Computed values

Calculations on CuMgRbTe₂ in I4̄m2 with OFR2 yield an average electron effective mass of 0.19 m₀.
Calculations on C₆H₁₂N₂S₄Sn in C2/c with rVV10 (remark: doubtful) yield an average electron effective mass of 2.20 m₀.
With mBEEF, we obtain for LuLiCl₄ in I4₁/a an average electron effective mass of 2.21 m₀.
Calculations on N in P-1 (at 1 GPa) with r²SCAN+D3(BJ) yield an average electron effective mass of 1.12 m₀.
With r²SCAN+D3(BJ), we obtain for C14H4S12 in P-1 (+2.4% biaxial strain in the (010) plane, other dimensions held) an average electron effective mass of 2.63 m₀.
Calculations on Ba2SnO2S2 in P21/m with r²SCAN yield an average electron effective mass of 0.52 m₀.
With EV93, we obtain for InKCs₂H₄ in Cm an average electron effective mass of 0.69 m₀.
Calculations on TiZrK₂O₆ in Cm (+0.8% uniaxial strain along [100]) with HSE yield an average electron effective mass of 1.48 m₀.